crystal	space group	system	theory	ΔE vs. the undeformed cell [meV/atom]	avg. in-plane stress (+ = tension) [GPa]
ordered Hg0.5Zn0.5Se	#160	(0001) in-plane biaxial strain of +2%	PBEsol+D3(BJ)	5.242	1.721